[GFN1-xTB (tight binding)] ZrPt₄S₄Se₆ (space group P3m1): electronic density of states near the Fermi level (within about 0.4 eV) = 0.343 states/eV per atom
[PBEsol] HfZrTaO6 (space group I4mm): electronic density of states near the Fermi level (within about 0.4 eV) = 0.451 states/eV per atom
[r²SCAN] ZrPtGe (space group Pnma), (001)-plane biaxial strain: -0.5%: electronic density of states near the Fermi level (within about 0.4 eV) = 0.241 states/eV per atom, strain energy = 0.928 meV atom⁻¹, mean in-plane normal stress in the tension-positive convention = -1.586 GPa
[LDA] RhSn₂ (space group Cmce), (010)-plane biaxial strain: +1%: electronic density of states near the Fermi level (within about 0.4 eV) = 0.392 states/eV per atom